Within r2SCAN+U, rhombohedral Ba2Cs2F12V3 (R-3m, No. 166) is found to have a density of 4.86 g/cm³ and an energy above competing phases of 85 meV/atom.

Within PBE, orthorhombic CaSc4Si3 (Cmcm, No. 63) is found to have a formation energy of -0.7 eV/atom.

tetragonal EuF4IY (P4/nmm, No. 129) was studied in r2SCAN+U, with Eu²⁺ and U = 5 eV, where its position of the lowest empty 4f level by r2SCAN+U equals 11.3 eV and its position of the highest filled 4f level by r2SCAN+U equals 0.7 eV.

tetragonal AgFeS2 (P-4m2, No. 115) was studied in r²SCAN, where its formation energy equals -0.4 eV/atom.